Simulation summary

According to GGA-PBE, RuNiCu2 (space group Cm) has a volume of 12.3 Å³ per atom. According to PW91+U, tetragonal La$_{2}$CoZrO$_{6}$ (space group P4/mmm) (on the lattice of La2CoTiO6) has a magnetic moment of 0.27 μB per atom. According to PET-OMat-S (machine-learned potential), orthorhombic ordered TaWGe$_{0.5}$Si$_{3.5}$ (space group Imm2) has a formation energy of -0.30 eV per atom. According to PET-OMAD-S (machine-learned potential), Mg2HgSe2S (space group Cmc21) has a formation energy of -0.90 eV per atom.